First-principles data

According to r²SCAN+rVV10, a rearranged form of bare C54-TiSi2(001), after adsorbing 11.5 H per nm² (surface area of 1.57 nm² per cell) (remark: a rebuilt layer, which a real surface needn't reach; from a provisional projection) has a mean ICOHP of the intact back bonds to Si, Ti before the modification (surface Si bonded to 2 H of the added atoms) of -2.57 eV and a mean ICOHP of the intact back bonds to Si, Ti after the modification (surface Si bonded to 2 H of the added atoms) of -1.88 eV.